With DFT (r2SCAN), we obtain for NiSn3V16O48 in P1, #1 a heat of formation of -2.28 eV per atom.
Calculations on Mg2Ti5C2N5 in Immm with DFT (r2SCAN) yield a bulk modulus of 247 GPa.
With DFT (r2SCAN), we obtain for a (10-14)-oriented surface of ZrNbC2 in R-3m, #166 a work function Φ of 3.53 eV.
With DFT (r2SCAN), we obtain for PbHf4SnN3 in R3m a net magnetization of 0.00 Bohr magnetons per atom.
Calculations on Mg4N2Se in Fd-3m with r²SCAN+rVV10 yield a bulk modulus of 93 GPa.
Calculations on CdNiIn6V8O32 in P2/m, #10 with r²SCAN+U yield a shear modulus G of 46 GPa and a Young's modulus E of 117 GPa.
Calculations on Pb15GdAsS15 in R-3m, #166 with r²SCAN+rVV10 yield a heat of formation of -0.75 eV per atom.
With DFT (r2SCAN), we obtain for Nb2FeAl3 in Cmcm a net magnetization of 0.44 Bohr magnetons per atom.
With DFT (r2SCAN), we obtain for BaY3Pt4 in Pmn2_1, #31 a mean atomic volume of 23.8 Å^3/atom.
With DFT (r2SCAN), we obtain for YAlC in Cmcm a mean atomic volume of 17.9 Å^3/atom.
Calculations on K3BiS4 in I-43m, #217 with hybrid DFT (HSE06) yield a calculated lowest direct bandgap of 2.16 eV.
Calculations on Nd5NSe4 in P2_1/m, #11 with DFT (r2SCAN) (remark: 4f moments left out) yield a net magnetization of 0.00 Bohr magnetons per atom.
With HSEsol, we obtain for LiCuO2 in C2/m a calculated lowest direct bandgap of 2.85 eV, a ρ_calc of 4.73 g/cm^3 and an energy above the convex hull of competing phases of 20 meV per atom.
With hybrid DFT (HSE06), we obtain for LiTlBa2Mg4W2O8(PO4)4 in C2, #5 a calculated lowest direct bandgap of 3.65 eV and a calculated band gap including spin-orbit coupling of 3.67 eV.
Calculations on SrCu2Si in P63/mmc with DFT (r2SCAN) yield a √⟨v_F²⟩ of 7.51 10⁵ m/s, an a-axis plasma frequency of 5.68 eV, a plasma frequency ω_p along b of 5.68 eV and a Drude plasma frequency for E ∥ c of 3.23 eV.
With DFT (r2SCAN), we obtain for a (010)-oriented surface of Hf2V3N5 in C2/m, #12 a surface energy γ of 1.62 J/m².